First-principles data

low-density amorphous InGaZnO4 (5.24 g/cm³), In atom (bonded to 4 O; 2.21 Å from the defect) at an O vacancy (charge +2; the missing O was bonded to 1 In, 1 Ga and 1 Zn; nearest metals In at 2.2 Å, Zn at 2.2 Å, Ga at 2.8 Å, Zn at 3.1 Å and In at 3.5 Å)
functional: HSE06 on r²SCAN geometries
remark: such values missed their lab check, which had only other elements; a learned potential made the glass; includes a lasting rearrangement of the glass
C_Q(¹¹⁵In): 274 MHz